- rutile GeO2 (P42/mnm), C on O's site, charge -1, 1 unpaired electron: HSE06 on-site force constant of C (softest direction) 8.0 eV/Å², on-site force constant of C (intermediate direction) 29.7 eV/Å², on-site force constant of C (stiffest direction) 44.7 eV/Å²